RPA+ on HSE06's orbitals predicts that B interstitial migration in wurtzite GaN (q = +3) (remark: this method missed its lab check) has a migration barrier in the (0 0 1) plane of 1.29 eV. RPA+ on HSE06's orbitals predicts that Hf interstitial migration in zinc-blende ZnS (q = +2) (remark: this method missed its lab check) has an E_m (3D) of 0.69 eV. RPA+ on r2SCAN's orbitals predicts that vacancy-mediated S diffusion on the Si sublattice in 4H-SiC (q = -2) (remark: this method missed its lab check) has a migration barrier in the (0 0 1) plane of 4.83 eV. HSE06 hybrid DFT predicts that Fe interstitial migration in zircon-type ZrSiO₄ (q = +3, unpaired electrons: 5) (remark: this method missed its lab check) has a [0 0 1] migration barrier of 0.38 eV. r2SCAN on a learned potential's paths predicts that O migration by the vacancy mechanism in Y3GaO6 (Cmc21) (charge: -2, path: the easiest) has a diffusion energy barrier of 0.83 eV. r2SCAN meta-GGA predicts that Co interstitial migration in bixbyite Y₂O₃ (q = +1, unpaired electrons: 2) has an E_m (3D) of 1.05 eV. HSE06 hybrid DFT predicts that As interstitial migration in zinc-blende ZnTe (q = -1) (remark: this method missed its lab check) has an E_m (3D) of 0.41 eV. r2SCAN on a learned potential's paths gives Ba interstitial migration in Al₆Ba₂O₁₁ (Pnnm) (ion charge: 2, path: the easiest) a diffusion energy barrier of 1.86 eV. HSE06 hybrid DFT predicts that As migration by the interstitial mechanism in C (Fd-3m) (diamond-cubic, charge -1) (remark: The program warned of excitonic_instability at the lowest form or on the highest hop, so an electronic state may not be the lowest; At the highest saddle the closed shell isn't the lowest electronic state; If the spin changes on the way, to 2 unpaired electrons, the barrier in r2SCAN could be as low as 7.31 eV; If the spin changes on the way, to 2 unpaired electrons, the barrier in HSE06 could be as low as 7.57 eV) has an E_m (3D) of 8.22 eV. HSE06 hybrid DFT predicts that F interstitial migration in ordered zinc-blende GaInAs₂ (q = -1) (remark: The lowest form's or the saddle's largest moves, in the smaller cell and then in HSE06, add up to over 0.8 Å, so HSE06's value is less sure; not checked against measurements) has a migration barrier in the (0 0 1) plane of 0.66 eV. RPA+ on r2SCAN's orbitals predicts that Ga interstitial migration in diamond-cubic Ge (q = +1) has an E_m (3D) of 1.13 eV. CCSD(T) embedded in RPA+ predicts that vacancy-mediated Si diffusion on the In sublattice in zinc-blende InP (q = -2) (remark: The region's orbitals weren't clearly set apart from the rest in both structures, so the two regions may not be alike; this method missed its lab check) has an E_m (3D) of 2.95 eV. CCSD(T) embedded in RPA+ predicts that N migration by the interstitial mechanism in GeO2 (rutile, charge -1) (remark: this method missed its lab check) has an E_m (3D) of 2.19 eV. RPA+ on HSE06's orbitals gives K interstitial migration in zinc-blende AlAs (q = +1) an E_m (3D) of 1.30 eV. HSE06 hybrid DFT gives Li migration by the interstitial mechanism in ZrO2 (P21/c) (monoclinic, charge +1) a migration barrier in the (1 0 0) plane of 1.10 eV. r2SCAN meta-GGA predicts that Ti interstitial migration in rock-salt MgO (q = +4) (remark: In r2SCAN another form that isn't compact lies up to 0.3 eV below the one that the barrier counts from) has an E_m (3D) of 2.43 eV. HSE06 hybrid DFT gives P interstitial migration in zinc-blende BAs (q = +1) an E_m (3D) of 1.33 eV. RPA+ on r2SCAN's orbitals gives Ru migration by the interstitial mechanism in ZnSe (zinc-blende, charge +2) (remark: The program warned of excitonic_instability at the lowest form or on the highest hop, so an electronic state may not be the lowest; At the highest saddle the closed shell isn't the lowest electronic state; If the spin changes on the way, to 2 unpaired electrons, the barrier in r2SCAN in the smaller cell could be as low as 1.50 eV; If the spin changes on the way, to 4 unpaired electrons, the barrier in r2SCAN could be as low as 1.34 eV; r2SCAN's gap at that k-point is only 0.46 eV in one structure, and the RPA is unsure at small gaps; this method missed its lab check) an E_m (3D) of 2.45 eV. r2SCAN on a learned potential's paths gives N vacancy diffusion in TiZrN₂ (P4/mmm) (path: the easiest) a diffusion energy barrier of 1.44 eV. HSE06 hybrid DFT gives Ti interstitial migration in zinc-blende BN (q = +2) an E_m (3D) of 1.13 eV. HSE06 hybrid DFT predicts that vacancy-mediated C diffusion on the N sublattice in wurtzite AlN (q = +2) has a migration barrier in the (0 0 1) plane of 3.39 eV and a highest saddle-point energy for solute jumps of 2.06 eV. r2SCAN meta-GGA predicts that C interstitial migration in bcc Ta has an E_m (3D) of 1.60 eV. r2SCAN+U on a learned potential's paths predicts that O interstitial migration in Ruddlesden-Popper MnCa₂O₄ (I4₁/acd) (path: the easiest) has a diffusion energy barrier of 0.87 eV. HSE06 hybrid DFT predicts that O vacancy diffusion in rhombohedral AlLaO₃ (q = +2) (remark: not checked against measurements) has an E_mig for a single NN jump of 2.68 Å of 0.61 eV.